Computed values

Compound; Case; Method; Remark; Result
AlAs (space group F-43m) doped with Cd to 1.4×10²¹ cm⁻³ (6.25% substitution of Al); periodic dopants in the neutral charge state, lattice vectors of the r2SCAN-relaxed undoped host, spin-orbit effects omitted; TASK on r2SCAN geometries; not checked against measurements; "spectral weight retained by the unfolded band at E_F 61 %; Cd band character at E_F 8.2 %; wavefunction weight of the undoped band on the replaced atom at k_F 1.0 %"
cubic BN (F-43m) with O/(O+N) = 3.12% (2.7×10²¹ cm⁻³); periodic dopants in the neutral charge state, lattice vectors of the r2SCAN-relaxed undoped host, spin-orbit effects omitted; TASK on r2SCAN geometries; not checked against measurements; "spectral weight retained by the unfolded band at E_F 61 %; O band character at E_F 7.5 %; wavefunction weight of the undoped band on the replaced atom at k_F 1.2 %"